Relaxed structures from a DFT study of these cases, among others:
- tricarbonyl(trimethylenemethane)ruthenium adsorbed on a full inhibitor layer of aniline (bound by aniline + OH* → C6H6N* + H2O; 3.6 per nm²) on wurtzite CoO(0001) with 5.7 bridging OH per nm² (a model of cobalt's native oxide)
- the reaction Ru(tmm)(CO)3 → C7H5O3Ru* + H* (by C-H scission, and then H2O leaves to the gas; Ru(tmm)(CO)3 = tricarbonyl(trimethylenemethane)ruthenium) at a full inhibitor layer of aniline (bound by aniline + OH* → C6H6N* + H2O; 3.6 per nm²) on wurtzite CoO(0001) with 5.7 bridging OH per nm² (a model of cobalt's native oxide)
- the reaction Ru(tmm)(CO)3 → Ru(tmm)(CO)2* + CO (Ru(tmm)(CO)3 = tricarbonyl(trimethylenemethane)ruthenium) at a full inhibitor layer of aniline (bound by aniline + OH* → C6H6N* + H2O; 3.6 per nm²) on wurtzite CoO(0001) with 5.7 bridging OH per nm² (a model of cobalt's native oxide)
- the reaction O-H* + Ru(tmm)(CO)3 → O-Ru(CO)3(tmm·H)* (Ru(tmm)(CO)3 = tricarbonyl(trimethylenemethane)ruthenium) at a full inhibitor layer of aniline (bound by aniline + OH* → C6H6N* + H2O; 3.6 per nm²) on wurtzite CoO(0001) with 5.7 bridging OH per nm² (a model of cobalt's native oxide)
- the reaction [C6H6N]* + Ru(tmm)(CO)3 → [C6H6N]Ru(tmm)(CO)2* + CO (Ru(tmm)(CO)3 = tricarbonyl(trimethylenemethane)ruthenium) at a full inhibitor layer of aniline (bound by aniline + OH* → C6H6N* + H2O; 3.6 per nm²) on wurtzite CoO(0001) with 5.7 bridging OH per nm² (a model of cobalt's native oxide)
- tricarbonyl(trimethylenemethane)ruthenium adsorbed on a full inhibitor layer of aniline (bound by aniline + OH* → C6H6N* + H2O; 3.6 per nm²), less one molecule per cell, on wurtzite CoO(0001) with 5.7 bridging OH per nm² (a model of cobalt's native oxide)
- the reaction O-H* + Ru(tmm)(CO)3 → O-Ru(CO)3(tmm·H)* (Ru(tmm)(CO)3 = tricarbonyl(trimethylenemethane)ruthenium) at a full inhibitor layer of aniline (bound by aniline + OH* → C6H6N* + H2O; 3.6 per nm²), less one molecule per cell, on wurtzite CoO(0001) with 5.7 bridging OH per nm² (a model of cobalt's native oxide)
- the reaction Ru(tmm)(CO)3 → C7H5O3Ru* + H* (by C-H scission, and then H2O leaves to the gas; Ru(tmm)(CO)3 = tricarbonyl(trimethylenemethane)ruthenium) at a full inhibitor layer of aniline (bound by aniline + OH* → C6H6N* + H2O; 3.6 per nm²), less one molecule per cell, on wurtzite CoO(0001) with 5.7 bridging OH per nm² (a model of cobalt's native oxide)

They can include metastable forms and reference structures, such as a clean host or a free molecule. Learned potentials proposed many of the starting structures, and made any amorphous part.

A slab (C24Co48H36N4O52), relaxed in r2SCAN+rVV10 with the first 40 atoms held:
164
Lattice="12.7368 0 0 -6.3684 11.0304 0 0 0 27.5" pbc="T T F"
H 1.754 0.906 6
H 8.122 0.905 6.001
H 0.161 3.662 6
H 6.529 3.664 6.001
H -1.429 6.42 6.001
H 4.937 6.42 6
H -3.023 9.176 6.001
H 3.343 9.177 6.001
O 1.616 0.841 6.953
O 7.983 0.842 6.953
O 4.662 0.851 7.036
O 11.029 0.853 7.035
O 0.023 3.599 6.952
O 3.07 3.609 7.035
O 6.391 3.6 6.953
O 9.437 3.61 7.036
O -1.568 6.356 6.953
O 1.477 6.366 7.035
O 4.799 6.357 6.953
O 7.845 6.368 7.035
O -3.161 9.113 6.953
O -0.115 9.124 7.035
O 3.206 9.114 6.953
O 6.253 9.125 7.036
Co -0.131 1.685 7.573
Co 6.237 1.686 7.574
Co -1.722 4.443 7.574
Co 4.645 4.444 7.574
Co -3.314 7.199 7.574
Co 3.053 7.201 7.574
Co -4.906 9.958 7.574
Co 1.461 9.959 7.574
Co 3.227 1.888 7.74
Co 9.595 1.89 7.74
Co 1.635 4.645 7.739
Co 8.002 4.647 7.74
Co 0.044 7.403 7.741
Co 6.411 7.405 7.739
Co -1.549 10.16 7.74
Co 4.818 10.162 7.739
O 6.327 1.847 9.521
O -0.104 1.876 9.523
O 4.676 4.539 9.548
O -1.694 4.595 9.549
O 3.24 7.344 9.487
O -3.134 7.387 9.511
O 1.512 10.06 9.53
O -4.837 10.151 9.532
O 3.17 1.809 9.719
O 9.513 1.852 9.671
O 1.572 4.566 9.677
O 7.892 4.636 9.673
O -0.033 7.351 9.711
O 6.374 7.395 9.688
O -1.533 10.122 9.696
O 4.812 10.1 9.675
Co -3.211 9.24 10.12
Co 3.154 9.192 10.104
Co 7.904 0.887 10.162
Co 1.47 0.958 10.186
Co -0.095 3.7 10.202
Co 6.296 3.665 10.212
Co 4.788 6.387 10.176
Co 1.633 6.454 10.182
Co 11.087 0.917 10.327
Co -1.641 6.402 10.304
Co 8.011 6.504 10.26
Co 4.803 0.925 10.38
Co 3.127 3.65 10.394
Co 9.461 3.686 10.358
Co 6.384 9.22 10.422
Co -0.002 9.18 10.46
O 3.174 9.086 12.009
O -3.254 9.294 12.034
O 7.934 0.745 12.067
O 4.927 6.265 12.108
O 1.817 6.491 12.102
O 11.017 0.789 12.246
O 1.355 1.115 12.153
O 6.33 3.647 12.159
O -0.006 3.767 12.151
O 8.123 6.626 12.189
O 4.869 0.934 12.344
O 9.257 3.664 12.287
O -1.574 6.295 12.284
O 2.991 3.644 12.428
O 6.417 9.227 12.4
O -0.061 9.093 12.477
Co 4.708 4.491 12.725
Co 3.424 7.341 12.691
Co -4.76 10.3 12.72
Co 3.109 1.751 12.803
Co -0.281 1.933 12.765
Co -1.752 4.403 12.753
Co 7.794 4.81 12.846
Co -3.024 7.541 12.811
Co 1.652 9.999 12.776
Co 6.542 1.811 12.851
Co 0.113 7.166 12.859
Co 1.445 4.773 12.957
Co 6.43 7.281 13.018
Co 4.661 10.001 13.029
Co -1.756 10.078 13.134
Co 9.372 1.666 13.228
O 2.989 0.161 14.033
O 11.062 2.752 14.064
O 4.705 8.085 14.05
O 3.046 10.724 14.117
H 5.503 3.544 14.346
N 7.676 2.243 14.468
N 7.021 5.756 14.484
N 0.82 6.097 14.459
N -2.232 8.375 14.471
H 7.814 3.242 14.624
H 1.726 6.537 14.632
H -4.872 8.866 14.605
H -1.348 7.964 14.77
H -1.655 5.194 14.931
H 2.842 0.091 14.982
H -1.524 2.869 15.007
C 5.127 4.319 15.023
H 7.686 6.339 14.993
H 4.626 7.939 14.998
H 0.39 10.808 14.981
H 2.874 10.681 15.064
C 5.983 5.401 15.331
H 3.427 3.136 15.578
C -2.985 8.605 15.627
C -4.361 8.886 15.567
C 7.523 1.655 15.723
C 0.198 5.959 15.708
C 4.033 4.002 15.832
C -1.1 5.445 15.831
C 7.055 0.338 15.868
C 5.699 6.123 16.508
H 6.595 9.451 16.606
C -5.088 9.209 16.706
H 8.166 3.393 16.81
H 1.832 6.813 16.812
H 6.359 6.936 16.794
C 7.839 2.36 16.897
C 0.841 6.376 16.884
C -2.4 8.575 16.903
C 3.753 4.745 16.963
H -1.355 8.298 16.989
H -2.705 4.894 17.131
C -1.697 5.289 17.073
C 0.597 10.773 17.119
H 0.246 9.751 17.195
C 4.611 5.797 17.299
H 2.907 4.5 17.591
C -3.133 8.87 18.041
C -4.48 9.211 17.956
C 7.728 1.768 18.145
C 0.241 6.219 18.126
C -1.027 5.659 18.235
H 4.429 6.368 18.204
C 7.305 0.448 18.269
H -5.046 9.46 18.845
H 7.973 2.344 19.03
H 0.771 6.541 19.016
H -2.641 8.837 19.007
H -1.497 5.54 19.203
H 0.858 11.013 19.243

A slab (C31Co48H42N4O55Ru), relaxed in r2SCAN+rVV10 with the first 40 atoms held:
181
Lattice="12.7368 0 0 -6.3684 11.0304 0 0 0 30" pbc="T T F"
H 1.754 0.906 6
H 8.122 0.905 6.001
H 0.161 3.662 6
H 6.529 3.664 6.001
H -1.429 6.42 6.001
H 4.937 6.42 6
H -3.023 9.176 6.001
H 3.343 9.177 6.001
O 1.616 0.841 6.953
O 7.983 0.842 6.953
O 4.662 0.851 7.036
O 11.029 0.853 7.035
O 0.023 3.599 6.952
O 3.07 3.609 7.035
O 6.391 3.6 6.953
O 9.437 3.61 7.036
O -1.568 6.356 6.953
O 1.477 6.366 7.035
O 4.799 6.357 6.953
O 7.845 6.368 7.035
O -3.161 9.113 6.953
O -0.115 9.124 7.035
O 3.206 9.114 6.953
O 6.253 9.125 7.036
Co -0.131 1.685 7.573
Co 6.237 1.686 7.574
Co -1.722 4.443 7.574
Co 4.645 4.444 7.575
Co -3.314 7.199 7.574
Co 3.053 7.201 7.575
Co -4.906 9.958 7.574
Co 1.461 9.959 7.574
Co 3.227 1.888 7.74
Co 9.595 1.89 7.74
Co 1.635 4.645 7.739
Co 8.002 4.647 7.74
Co 0.044 7.403 7.741
Co 6.411 7.405 7.74
Co -1.549 10.16 7.74
Co 4.818 10.162 7.739
O -0.102 1.822 9.538
O 6.348 1.92 9.494
O 4.713 4.59 9.543
O -3.179 7.33 9.538
O 3.157 7.303 9.506
O -4.811 10.135 9.523
O 1.556 10.056 9.512
O -1.65 4.614 9.566
O 3.169 1.805 9.685
O 9.561 1.862 9.663
O 1.551 4.503 9.7
O 7.956 4.643 9.689
O -0.009 7.339 9.698
O 6.31 7.381 9.698
O -1.585 10.121 9.68
O 4.75 10.121 9.684
Co 7.921 0.91 10.031
Co 1.491 0.936 10.198
Co -0.117 3.624 10.248
Co 6.323 3.73 10.222
Co 3.155 9.126 10.182
Co -3.23 9.183 10.152
Co 4.824 0.954 10.272
Co 3.191 3.641 10.333
Co -1.623 6.427 10.323
Co 1.604 6.398 10.262
Co 4.703 6.415 10.277
Co 7.945 6.501 10.313
Co 6.357 9.245 10.343
Co 11.092 0.919 10.413
Co 9.519 3.683 10.371
Co -0.006 9.188 10.353
O 7.922 0.787 11.924
O 1.482 1.059 12.133
O 3.198 8.938 12.079
O -3.197 9.16 12.078
O 4.946 1.035 12.219
O 6.404 3.76 12.161
O 1.657 6.253 12.2
O 4.672 6.353 12.206
O 11 0.883 12.342
O -0.143 3.568 12.262
O 9.409 3.578 12.314
O -1.475 6.454 12.3
O 7.879 6.618 12.277
O -0.066 9.214 12.326
O 6.414 9.363 12.306
O 3.218 3.592 12.363
Co 1.512 4.419 12.57
Co 1.689 10.041 12.574
Co -1.719 4.591 12.739
Co 3.207 1.711 12.804
Co 6.602 1.914 12.75
Co 6.195 7.47 12.797
Co -1.682 10.187 12.81
Co -4.678 10.254 12.766
Co 4.834 4.599 12.907
Co 7.945 4.769 12.892
Co 0.198 7.324 12.933
Co -3.154 7.415 12.92
Co 9.281 1.635 13.113
Co -0.155 1.727 13.052
Co 4.648 10.013 13.052
Co 3.137 7.307 13.207
O 3.199 0.019 13.982
O 2.972 10.697 14.039
O 4.806 8.143 14.14
H 0.231 10.633 14.319
N 1.447 7.814 14.445
N 7.732 2.036 14.461
H 5.7 3.273 14.523
H 1.642 8.818 14.464
H 7.635 8.619 14.557
H 7.88 2.99 14.796
O -1.985 4.307 14.761
N 7.755 5.015 14.844
N -2.714 7.516 14.782
C 0.175 1.24 14.94
H -3.195 11.024 14.945
C 5.442 4.225 14.985
H 9.807 4.303 15.01
H 2.785 10.782 14.979
H 0.215 0.149 15.074
H -1.607 3.471 15.092
H -1.863 7.075 15.115
H 4.937 8.017 15.086
H 3.391 3.65 15.247
H 0.481 3.872 15.224
H 8.331 5.759 15.235
C 6.542 0.061 15.304
C 6.519 5.064 15.42
C 7.146 1.311 15.514
C 4.159 4.355 15.549
H -0.122 5.921 15.464
C -4.736 8.561 15.581
C 1.186 1.88 15.73
C 1.325 7.466 15.802
C -3.468 7.988 15.818
C 0.991 3.281 15.978
H -0.972 9.467 16.098
C 0.456 6.454 16.213
C -0.513 10.427 16.312
H 6.204 9.376 16.386
C 3.889 5.319 16.502
C 6.237 5.935 16.496
H 2.72 8.954 16.491
H 1.697 3.821 16.592
C 7.183 8.974 16.619
H 1.813 0.113 16.845
C 1.756 1.194 16.846
C 7.053 1.853 16.807
C 2.04 8.162 16.79
H 2.897 5.458 16.908
H 7.053 6.5 16.927
H 7.496 2.823 17.003
C 4.96 6.073 16.998
Ru -0.336 1.955 17.173
C -3.059 7.896 17.17
C 10.77 2.937 17.257
H -2.086 7.47 17.393
H 2.492 1.712 17.454
O 9.832 3.569 17.47
C 0.31 6.14 17.559
C -0.61 10.989 17.579
C 11.506 0.35 17.717
C 6.369 1.187 17.815
H -0.376 5.351 17.847
H 4.786 6.776 17.807
C 7.592 8.86 17.943
O 4.545 10.45 18.036
C 1.887 7.854 18.131
C -3.883 8.322 18.199
H -1.148 10.474 18.365
C 1.023 6.835 18.529
H 6.307 1.644 18.797
H 6.949 9.179 18.753
C 0.208 2.59 18.879
H 2.445 8.416 18.871
H -3.538 8.222 19.223
H 0.904 6.591 19.577
O 0.573 2.965 19.897

A slab (C31Co48H42N4O55Ru), relaxed in r2SCAN+rVV10 with the first 40 atoms held:
181
Lattice="12.7368 0 0 -6.3684 11.0304 0 0 0 30" pbc="T T F"
H 1.754 0.906 6
H 8.122 0.905 6.001
H 0.161 3.662 6
H 6.529 3.664 6.001
H -1.429 6.42 6.001
H 4.937 6.42 6
H -3.023 9.176 6.001
H 3.343 9.177 6.001
O 1.616 0.841 6.953
O 7.983 0.842 6.953
O 4.662 0.851 7.036
O 11.029 0.853 7.035
O 0.023 3.599 6.952
O 3.07 3.609 7.035
O 6.391 3.6 6.953
O 9.437 3.61 7.036
O -1.568 6.356 6.953
O 1.477 6.366 7.035
O 4.799 6.357 6.953
O 7.845 6.368 7.035
O -3.161 9.113 6.953
O -0.115 9.124 7.035
O 3.206 9.114 6.953
O 6.253 9.125 7.036
Co -0.131 1.685 7.573
Co 6.237 1.686 7.574
Co -1.722 4.443 7.574
Co 4.645 4.444 7.575
Co -3.314 7.199 7.574
Co 3.053 7.201 7.575
Co -4.906 9.958 7.574
Co 1.461 9.959 7.574
Co 3.227 1.888 7.74
Co 9.595 1.89 7.74
Co 1.635 4.645 7.739
Co 8.002 4.647 7.74
Co 0.044 7.403 7.741
Co 6.411 7.405 7.74
Co -1.549 10.16 7.74
Co 4.818 10.162 7.739
O -0.056 1.865 9.531
O 6.395 1.881 9.495
O 4.715 4.525 9.528
O 3.156 7.301 9.505
O -3.133 7.394 9.521
O 1.515 10.096 9.515
O -1.677 4.614 9.567
O -4.828 10.113 9.553
O 3.119 1.782 9.691
O 9.559 1.882 9.674
O 1.586 4.584 9.678
O 7.948 4.624 9.677
O -0.051 7.338 9.74
O 6.325 7.359 9.68
O -1.599 10.113 9.693
O 4.783 10.091 9.668
Co 3.131 9.165 10.082
Co 7.956 0.916 10.16
Co 4.82 0.97 10.213
Co -0.076 3.702 10.197
Co 6.336 3.689 10.212
Co 4.73 6.367 10.176
Co 7.999 6.503 10.218
Co -3.245 9.202 10.238
Co 1.469 0.9 10.263
Co 11.121 0.917 10.317
Co 3.151 3.637 10.319
Co 1.591 6.428 10.324
Co 9.506 3.695 10.422
Co -1.672 6.404 10.366
Co -0.013 9.204 10.369
Co 6.361 9.198 10.389
O 3.114 9.037 11.978
O 8.02 0.785 12.057
O 4.978 1.105 12.15
O 0.017 3.763 12.137
O 4.731 6.185 12.101
O 8.075 6.651 12.132
O 11.063 0.787 12.231
O 1.398 0.964 12.25
O 6.388 3.694 12.151
O -3.186 9.224 12.182
O 3.089 3.556 12.306
O 1.59 6.423 12.281
O 6.404 9.186 12.342
O 9.344 3.686 12.366
O -1.688 6.342 12.398
O -0.051 9.243 12.396
Co 3.161 1.708 12.722
Co -0.039 7.328 12.717
Co 3.257 7.288 12.727
Co -1.651 10.3 12.737
Co -0.216 1.91 12.752
Co 6.647 1.883 12.822
Co 4.733 4.422 12.809
Co 7.839 4.835 12.834
Co 1.7 10.058 12.801
Co -1.663 4.428 12.89
Co 6.287 7.219 12.854
Co 4.653 9.953 12.941
Co 1.562 4.521 13.049
Co -4.765 10.17 12.991
Co -3.183 7.49 13.069
Co 9.467 1.672 13.239
O 3.318 0.161 13.959
O 4.591 8.06 13.989
O -1.506 2.75 14.117
O 3.143 10.713 14.101
N 6.892 5.852 14.33
H 5.772 3.43 14.398
N 7.753 2.104 14.497
H 6.993 8.396 14.596
H -0.201 11.006 14.611
H 2.004 6.17 14.739
N 1.836 5.169 14.809
H 7.56 6.459 14.804
O -0.08 7.216 14.801
H 3.275 0.217 14.92
H 7.937 3.036 14.858
H 4.556 7.881 14.935
H -1.194 2.799 15.027
H 2.995 10.61 15.046
C 5.381 4.121 15.144
N -3.109 8.081 15.075
H -2.2 8.544 15.06
C 7.432 9.162 15.223
C 5.979 5.385 15.279
H 5.561 10.204 15.392
C 6.801 0.095 15.491
C 7.623 1.227 15.581
H 8.428 4.865 15.644
C -0.851 6.789 15.579
C -3.968 9.051 15.629
H 10.022 3.963 15.688
C 6.6 10.175 15.712
H 1.244 2.76 15.801
H 4.195 2.581 16.05
C 9.379 4.71 16.132
C 1.585 4.866 16.113
C 4.595 3.584 16.165
C 5.652 6.139 16.419
H -0.231 9.296 16.382
C 1.281 3.556 16.543
H 6.065 7.136 16.534
C 0.395 10.173 16.5
C 0.717 0.089 16.598
C -3.503 10.002 16.562
Ru -2.297 6.606 16.708
C 8.36 1.392 16.768
H 1.854 6.892 16.804
H 8.991 2.266 16.877
H -2.476 9.951 16.906
H 0.07 0.875 16.963
C -4.325 11.016 17.025
C 1.632 5.872 17.109
C 4.374 4.297 17.327
C 4.887 5.588 17.433
C 9.472 4.964 17.533
H -1.23 4.208 17.606
H 7.713 6.224 17.593
H 2.447 0.707 17.727
C 1.151 10.334 17.655
C 8.303 0.448 17.784
C 1.114 3.277 17.893
C -1.928 4.911 18.039
C 8.687 6.045 18.026
C -1.669 7.804 18.007
H 3.778 3.88 18.126
H 0.903 2.264 18.213
H 4.688 6.174 18.323
C 1.447 5.582 18.446
H 1.107 9.597 18.446
H 8.884 0.607 18.685
C 6.719 8.628 18.844
C 1.203 4.274 18.86
O -1.272 8.39 18.917
H -1.739 5.185 19.07
H 8.814 6.343 19.06
H 1.497 6.383 19.176
O 7.436 8.99 19.633
H 1.061 4.039 19.908

A slab (C30Co48H42N4O54Ru), relaxed in r2SCAN+rVV10 with the first 40 atoms held:
179
Lattice="12.7368 0 0 -6.3684 11.0304 0 0 0 30" pbc="T T F"
H 1.754 0.906 6
H 8.122 0.905 6.001
H 0.161 3.662 6
H 6.529 3.664 6.001
H -1.429 6.42 6.001
H 4.937 6.42 6
H -3.023 9.176 6.001
H 3.343 9.177 6.001
O 1.616 0.841 6.953
O 7.983 0.842 6.953
O 4.662 0.851 7.036
O 11.029 0.853 7.035
O 0.023 3.599 6.952
O 3.07 3.609 7.035
O 6.391 3.6 6.953
O 9.437 3.61 7.036
O -1.568 6.356 6.953
O 1.477 6.366 7.035
O 4.799 6.357 6.953
O 7.845 6.368 7.035
O -3.161 9.113 6.953
O -0.115 9.124 7.035
O 3.206 9.114 6.953
O 6.253 9.125 7.036
Co -0.131 1.685 7.573
Co 6.237 1.686 7.574
Co -1.722 4.443 7.574
Co 4.645 4.444 7.575
Co -3.314 7.199 7.574
Co 3.053 7.201 7.575
Co -4.906 9.958 7.574
Co 1.461 9.959 7.574
Co 3.227 1.888 7.74
Co 9.595 1.89 7.74
Co 1.635 4.645 7.739
Co 8.002 4.647 7.74
Co 0.044 7.403 7.741
Co 6.411 7.405 7.74
Co -1.549 10.16 7.74
Co 4.818 10.162 7.739
O -0.017 1.902 9.514
O 6.396 1.904 9.52
O 4.755 4.561 9.524
O -3.192 7.345 9.528
O 3.193 7.385 9.501
O 1.488 10.144 9.533
O -1.691 4.565 9.571
O -4.848 10.089 9.551
O 3.109 1.726 9.656
O 9.51 1.86 9.681
O 1.588 4.605 9.662
O 7.896 4.583 9.703
O -0.077 7.34 9.711
O 6.346 7.345 9.683
O -1.627 10.064 9.68
O 4.779 10.063 9.665
Co 4.824 0.934 10.141
Co 3.094 9.234 10.145
Co 11.138 0.923 10.19
Co 3.182 3.609 10.176
Co -0.056 3.719 10.225
Co 4.734 6.395 10.204
Co 1.612 6.476 10.208
Co -3.276 9.16 10.227
Co 1.465 0.873 10.255
Co 7.912 0.931 10.29
Co -1.692 6.379 10.299
Co 7.964 6.447 10.302
Co 6.294 3.676 10.356
Co 9.47 3.677 10.424
Co -0.018 9.203 10.357
Co 6.353 9.17 10.411
O 11.192 0.851 12.087
O 4.938 1.002 12.066
O 3.09 3.444 12.102
O 4.702 6.265 12.123
O 3.048 9.264 12.062
O 1.424 0.911 12.238
O 7.987 0.926 12.222
O 0.083 3.85 12.171
O 1.658 6.532 12.157
O 8.027 6.547 12.223
O -3.201 9.145 12.17
O 6.208 3.685 12.334
O -1.656 6.318 12.308
O 9.289 3.682 12.403
O -0.026 9.221 12.37
O 6.419 9.157 12.364
Co -0.021 7.321 12.615
Co 3.18 1.65 12.673
Co -0.119 1.953 12.713
Co 3.263 7.492 12.674
Co -1.663 10.217 12.701
Co -1.674 4.436 12.842
Co 1.735 4.654 12.81
Co 4.536 4.492 12.93
Co 4.72 10.057 12.892
Co 6.437 1.843 12.974
Co 9.603 1.768 13.048
Co 7.711 4.758 12.993
Co 6.246 7.191 12.979
Co -3.155 7.39 13.017
Co -4.734 10.132 12.997
Co 1.658 10.196 13.075
O 3.362 0.123 13.95
O -1.436 2.76 14.041
O 4.572 8.161 14.023
O 9.804 0.017 14.095
N 3.09 5.048 14.32
H 3.287 6.05 14.369
N 6.872 5.903 14.499
O 0.256 6.16 14.466
H 7.335 8.35 14.476
H -0.236 10.341 14.526
N 6.998 1.802 14.843
H 7.689 6.458 14.759
H 3.368 0.159 14.912
H -1.246 2.798 14.982
N -2.839 7.83 15.004
H -1.889 8.201 15.017
H 4.447 8.152 14.978
H 3.32 10.96 15.047
C 0.66 10.441 15.143
H 5.659 3.624 15.195
C -0.633 6.052 15.233
C -4.943 9.055 15.159
H 2.407 2.609 15.304
H 7.266 2.659 15.314
H 5.963 10.158 15.359
C 7.402 0.731 15.548
H 0.871 8.323 15.471
H 9.783 3.581 15.633
C 2.63 4.737 15.603
C -3.629 8.827 15.604
C 6.196 5.631 15.717
C -5.749 10.055 15.708
H 8.362 4.718 15.828
C 1.196 9.311 15.779
C 2.289 3.437 16.002
C 5.681 4.363 15.986
C 9.351 4.428 16.15
H 2.725 6.779 16.227
C 2.468 5.771 16.538
Ru -1.976 6.179 16.475
H 6.461 7.597 16.557
C -3.142 9.679 16.61
C 8.25 0.832 16.683
C 6.095 6.594 16.734
C -5.253 10.875 16.707
C 2.109 9.445 16.814
H -2.126 9.557 16.967
H 0.487 0.611 17.139
H 8.503 1.82 17.055
C -3.942 10.679 17.148
C 1.848 3.205 17.3
H -1.102 3.651 17.279
C 5.228 4.02 17.251
H 2.524 8.577 17.309
C 2.406 10.733 17.282
H 4.882 3.008 17.43
C 9.728 4.689 17.5
H 1.617 2.195 17.606
C -1.034 7.34 17.61
C -1.62 4.463 17.777
C 2.019 5.533 17.822
H 8.209 6.203 17.8
H 2.838 0.284 17.924
C 5.607 6.26 17.992
C 9.198 5.874 18.085
H 3.067 10.85 18.135
C 1.715 4.237 18.221
C 5.208 4.96 18.274
O -0.465 7.924 18.425
H 1.916 6.359 18.517
H -1.224 4.726 18.75
H 5.569 7.021 18.763
H -3.196 6.162 19.072
H 1.375 4.032 19.228
H 4.854 4.69 19.261

A slab (C31Co48H40N4O54Ru), relaxed in r2SCAN+rVV10 with the first 40 atoms held:
178
Lattice="12.7368 0 0 -6.3684 11.0304 0 0 0 30" pbc="T T F"
H 1.754 0.906 6
H 8.122 0.905 6.001
H 0.161 3.662 6
H 6.529 3.664 6.001
H -1.429 6.42 6.001
H 4.937 6.42 6
H -3.023 9.176 6.001
H 3.343 9.177 6.001
O 1.616 0.841 6.953
O 7.983 0.842 6.953
O 4.662 0.851 7.036
O 11.029 0.853 7.035
O 0.023 3.599 6.952
O 3.07 3.609 7.035
O 6.391 3.6 6.953
O 9.437 3.61 7.036
O -1.568 6.356 6.953
O 1.477 6.366 7.035
O 4.799 6.357 6.953
O 7.845 6.368 7.035
O -3.161 9.113 6.953
O -0.115 9.124 7.035
O 3.206 9.114 6.953
O 6.253 9.125 7.036
Co -0.131 1.685 7.573
Co 6.237 1.686 7.574
Co -1.722 4.443 7.574
Co 4.645 4.444 7.575
Co -3.314 7.199 7.574
Co 3.053 7.201 7.575
Co -4.906 9.958 7.574
Co 1.461 9.959 7.574
Co 3.227 1.888 7.74
Co 9.595 1.89 7.74
Co 1.635 4.645 7.739
Co 8.002 4.647 7.74
Co 0.044 7.403 7.741
Co 6.411 7.405 7.74
Co -1.549 10.16 7.74
Co 4.818 10.162 7.739
O -0.106 1.825 9.538
O 6.354 1.918 9.495
O 4.714 4.593 9.539
O -3.176 7.327 9.54
O 3.157 7.309 9.504
O -4.81 10.12 9.516
O 1.556 10.06 9.513
O -1.654 4.617 9.575
O 3.195 1.807 9.678
O 9.568 1.868 9.667
O 1.541 4.498 9.702
O 7.954 4.639 9.69
O -0.022 7.343 9.701
O 6.314 7.38 9.698
O -1.585 10.124 9.68
O 4.749 10.123 9.686
Co 7.928 0.913 10.036
Co 1.507 0.935 10.136
Co 6.319 3.728 10.224
Co 1.6 6.4 10.241
Co 3.152 9.13 10.191
Co -3.225 9.179 10.151
Co 4.84 0.953 10.288
Co -0.126 3.622 10.258
Co 3.192 3.642 10.323
Co -1.628 6.428 10.342
Co 4.704 6.417 10.272
Co 7.947 6.496 10.315
Co 6.354 9.244 10.344
Co 11.093 0.919 10.424
Co 9.513 3.684 10.382
Co -0.006 9.195 10.354
O 7.941 0.801 11.93
O 1.534 1.037 12.059
O 3.177 8.94 12.087
O -3.199 9.167 12.076
O 4.959 1.035 12.237
O 6.391 3.754 12.16
O 1.645 6.258 12.176
O 4.672 6.347 12.2
O -0.159 3.56 12.287
O 3.197 3.587 12.344
O 9.415 3.6 12.336
O -1.491 6.461 12.337
O 7.887 6.614 12.276
O -0.075 9.23 12.332
O 6.408 9.358 12.306
O 11.024 0.882 12.356
Co 1.501 4.43 12.556
Co 1.675 10.057 12.598
Co -1.725 4.595 12.737
Co 3.214 1.711 12.799
Co 6.617 1.918 12.771
Co 6.199 7.46 12.796
Co -1.692 10.193 12.818
Co -4.684 10.254 12.763
Co 4.813 4.589 12.903
Co 7.922 4.768 12.915
Co 0.199 7.343 12.91
Co -0.071 1.682 13.007
Co -3.176 7.44 12.951
Co 9.307 1.641 13.118
Co 4.641 10.007 13.055
Co 3.144 7.293 13.193
O 3.187 0.027 13.991
O 2.966 10.702 14.045
O 4.805 8.136 14.137
N 7.774 2.1 14.446
N 1.463 7.796 14.426
H 5.601 3.26 14.549
H 1.694 8.792 14.472
H 0.15 10.757 14.471
H 7.543 8.671 14.597
H 7.929 3.07 14.734
N 7.595 5.057 14.823
N -2.77 7.612 14.813
C 0.257 1.176 14.879
H 0.784 3.806 14.939
O -2.155 4.304 14.873
C 5.316 4.223 14.978
H 2.772 10.757 14.987
H -3.235 10.998 14.952
H 0.175 0.108 15.118
H 4.937 7.994 15.081
H -1.907 7.204 15.158
H 3.284 3.599 15.276
H 8.236 5.706 15.273
H -0.205 5.93 15.315
C 6.385 5.079 15.416
C 6.627 0.182 15.455
C 7.296 1.411 15.571
C -1.822 3.431 15.572
C 4.041 4.316 15.576
C -4.824 8.605 15.62
C 1.263 7.425 15.764
C -3.542 8.059 15.848
C 1.058 1.852 15.858
C 0.953 3.283 15.879
C 0.335 6.442 16.108
H 6.096 9.373 16.447
H -0.803 9.627 16.426
C 3.768 5.258 16.545
C 6.102 5.929 16.515
Ru -0.834 2.237 16.636
H 1.475 3.845 16.639
H 2.673 8.84 16.55
C -0.287 10.572 16.559
C 7.087 8.985 16.666
C 1.946 8.077 16.801
C 7.412 1.962 16.857
H 6.913 6.507 16.939
C 10.74 0.753 16.982
H 7.916 2.917 16.974
H 2.781 5.372 16.97
C 4.833 6.03 17.036
C 1.134 1.303 17.181
C -3.128 7.968 17.199
O 3.71 10.865 17.173
H 1.097 0.231 17.314
C 0.078 6.14 17.439
H -2.141 7.571 17.415
H -0.673 5.398 17.674
C 6.196 0.109 17.824
H 1.674 1.862 17.939
H 4.654 6.716 17.859
C 6.866 1.321 17.96
C 7.5 8.859 17.988
C 1.69 7.774 18.127
C -3.96 8.355 18.236
C -1.029 3.031 18.367
C 0.75 6.8 18.461
H -0.6 10.641 18.686
H 6.849 9.151 18.803
H 6.961 1.779 18.938
H 2.219 8.31 18.907
H -3.609 8.254 19.257
O -1.117 3.454 19.427
H 0.536 6.567 19.497
